DFT results

When ZnTeO4 (P2/c) is calculated with PBEsol, the formation enthalpy is -1.20 eV atom⁻¹.
When AlGa₂P₂Sb (Cm) is calculated with PBEsol, the formation enthalpy is -0.31 eV atom⁻¹.